Simulation summary

Within r2SCAN meta-GGA, LiGe2P3 (Cmc21) is found to have a formation enthalpy of -0.22 eV per atom.
Within r2SCAN meta-GGA, ZrNb3C4 (Pm-3m) is found to have a formation enthalpy of -0.72 eV per atom.